DFT results

Compound, Symmetry, System, Method, Remark, DOS near E_F (about ±0.4 eV) [states/eV per atom]
Al2Mo3Ta3C4, "P3m1, trigonal", "niobium-for-molybdenum substitution (site 3 of 3), dopant: Nb, 16.7%", rev-vdW-DF2, -, 0.394
SrSi2, "Fddd, orthorhombic", -, r2SCAN, doubtful, 0.275